Task: estimate the r2SCAN+rVV10//rev-vdW-DF2 result for the reaction AlH(CH3)2* → Al(CH3)2* + H* on Al/Ni-terminated NiAl(110) precovered with 12.8 Al per nm² (0.94 nm² cell) (remark: this method puts whole depositions too far uphill; an adsorbed state may be short-lived).
Answer: reaction energy for separately adsorbed reactants and products 0.21 eV

Q: What does r2SCAN+rVV10//rev-vdW-DF2 give for the surface step MoCl5* + Al* → MoCl4* + AlCl* on the (111) face of molybdenum (remark: this method puts whole depositions too far uphill)?
A: The reaction energy for separately adsorbed reactants and products is -0.23 eV.

Task: estimate the rev-vdW-DF2 result for the reaction CH3CH2CH2CH* → CH3CH2CH2C* + H* on Ir(211) (remark: not checked against measurements).
Answer: reaction energy for separately adsorbed reactants and products -0.58 eV

Q: What does r2SCAN+rVV10//rev-vdW-DF2 give for the reaction TiBr4* + SiI3* → TiBr3* + SiBrI3* on Si-terminated TiSi(210) (axes b < c < a) (remark: this method puts whole depositions too far uphill; an adsorbate has partly split)?
A: The reaction energy for separately adsorbed reactants and products is 0.30 eV.

Q: What does RPBE//rev-vdW-DF2 give for decomposition of adsorbed CH3CH(CH2)NC(CH3)NC(CH2)CH2 to adsorbed CH3C(N)NC(CH2)CH2 and adsorbed CH3CHCH2 on the Cu(111) surface (remark: not checked against measurements)?
A: The reaction energy for separately adsorbed reactants and products is 0.30 eV.

Q: What does RPBE//rev-vdW-DF2 give for the reaction Sc(CH3NC(CH3)NCH2)* → Sc* + CH3NC(CH3)NCH2* on Al/Sc-terminated Al3Sc(111) precovered with 12.1 N per nm² (1.16 nm² cell) (remark: this method puts whole depositions too far uphill; the surface itself rearranges; the layer rearranges into a lower form than its reference; the layer rearranges into a higher form than its reference, and a lower one may exist; the layer has a lower arrangement that the search missed; may include a further rebuilding of the surface)?
A: The reaction energy for separately adsorbed reactants and products is -0.02 eV.

Q: What does RPBE//rev-vdW-DF2 give for cyclo[C(CO)CHCHCHCH]* + * → cyclo[C(C)CHCHCHCH]* + O* over Rh(211) (remark: not checked against measurements)?
A: The reaction energy for separately adsorbed reactants and products is -0.08 eV.

Task: estimate the r2SCAN+rVV10 result for the reaction [C4H9S]* + HfCp(OMe)3 → OMe* + [C4H9S]Hf(C5H5)(OMe)2 (HfCp(OMe)3 = (cyclopentadienyl)trimethoxohafnium) at a full inhibitor layer of butanethiol (bound by BuSH → C4H9S* + ½ H2; 5.7 per nm²), less one molecule per cell, on clean Ru(0001) (1.57 nm² cell) (remark: not checked against measurements; the separated products may be too high).
Answer: net reaction energy with reactants and products at infinite separation 2.19 eV

Q: What does ωB97M-V//r2SCAN+rVV10 give for the ligand transfer F* + SiCl2(CH3)2 → Cl* + SiFCl(CH3)2, which hands Cl to a top Zr atom (originally bonded to 5 F and 3 O) on fluorinated monoclinic ZrO2(-111), with 18.0 F per nm² (1.33 nm² cell) (remark: not checked against measurements; the product has a lower form; the starting site has a lower form; the surface is metastable, as it has a lower form)?
A: The reaction energy ΔE = E(separated products) − E(separated reactants) is 0.72 eV and the energy to desorb the gaseous product is 1.29 eV.

Q: What does r2SCAN+rVV10//rev-vdW-DF2 give for SiClCH3(ads) → CH3(ads) + SiCl(ads) on NbSi2(10-12) with Si termination (remark: not checked against measurements)?
A: The reaction energy for separately adsorbed reactants and products is -0.57 eV.

Task: estimate the rev-vdW-DF2//r2SCAN+rVV10 result for the reaction RuO3(OH)* + H2 → (RuO3(OH)·H2)* (with its H-H bond parted) on TiN(111), with a full layer of O in the places of the next N, and H on one O in three, carrying the product of O-H* + RuO4 → O* and (RuO4·H)* (0.93 nm² cell) (remark: not checked against measurements; a structure isn't fully relaxed; other bonds change too; the path runs on past a lower product; the reference surface relaxed to a lower form).
Answer: energy of the adsorbed products relative to the separated reactants, with surface annealing -1.17 eV

Task: estimate the RPBE//rev-vdW-DF2 result for the reaction Al(CH3)3* → Al(CH3)2* + CH3* on Al-terminated Al3Ti(110) (remark: this method puts whole depositions too far uphill).
Answer: reaction energy for separately adsorbed reactants and products -0.25 eV

Q: What does optB88-vdW//r2SCAN+rVV10 give for the reaction N-H* + HfCl4 → N-HfCl3* + HCl on β-Si3N4(0001) (surface groups per nm²: 6.0 Si-H, 6.0 NH) (1.50 nm² cell) (remark: not checked against measurements)?
A: The net reaction energy with reactants and products at infinite separation is 0.22 eV.

Q: What does PBE0-D3(BJ) on r2SCAN+rVV10 geometries give for the reaction Si-CH3 + HF → Si-F + CH4 of one molecule with one Si-CH3 bond in porous organosilicate glass (SiCOH) with a CH3:Si ratio of 2:3 (Si27C18O45H54 model) (at one 1.84 Å bond picked for a low transition state, with the attacked Si bonded to O at 1.62, O at 1.62, O at 1.63 and C at 1.84 Å, and the leaving C to H at 1.09, H at 1.10, H at 1.10 and Si at 1.84 Å at angles of 110°, 111° and 111° to the bond) (remark: the same calculation in r2SCAN+rVV10 missed its lab check on reaction energies; the glass is a bond-switching model)?
A: The reaction energy E_rxn (w.r.t. the isolated molecule and bare glass, by-product outgassed, negative if downhill) is -1.41 eV.

Q: What does r2SCAN+rVV10 give for the reaction SiH2* → SiH* + H* (decomposition of an adsorbed fragment; the group's H moves to a surface Si atom that is two bonds from its site) bridging the two atoms of one dimer (Si and Si) on otherwise clean Si(001)-2×1, strained by −3.0% in its plane (2.22 nm² cell) (remark: not checked against measurements; the path was followed in a higher electronic state)?
A: The reaction energy ΔE is 0.13 eV.

Q: What does RPBE//r2SCAN+rVV10 give for the ligand transfer O* + SOCl2 → O-SOCl* + Cl*, which hands Cl to a top Hf atom (originally bonded to 6 O) on clean monoclinic HfO2(-111) surface (1.31 nm² cell) (remark: not checked against measurements; the ligand ends on another atom)?
A: The energy of reaction, separated reactants to product is -1.16 eV.